DFT results

formula	space group	system	theory	result
monoclinic Ga3BN2As2	Cm	neutral interstitial As, 32 atoms per supercell, pure elements as reference	PET-OMat-S (machine-learned potential)	formation energy E_f 2.86 eV
PbSO3	P21/m	(010) surface, 8.0 Å film	revTPSS	calculated direct band gap 2.775 eV